According to r2SCAN ΔSCF on r2SCAN+rVV10 geometries, a surface Cu atom (bonded to O, and to Cl of the adsorbate; 0.6 Å below the adsorbate-free surface's top heavy atom) beside reacted HCl (split into Cl (on Cu) and H (on O)) on bare, unpassivated (111) Cu2O (coverage 0.81 per nm²) (remark: its lab check passed, but had no case like this; another termination may be more stable; the surface is metastable, as it has a lower form; includes a rearrangement of the slab; other products may be lower; less sure for a transition metal in a compound) has a XPS chemical shift of Cu 2p3/2 from the substrate component of 0.23 eV, an initial-state part of BE(Cu 2p3/2) − BE(substrate Cu 2p3/2) of -0.13 eV and a core-hole screening contribution to the Cu 2p3/2 BE shift relative to the substrate signal of 0.36 eV.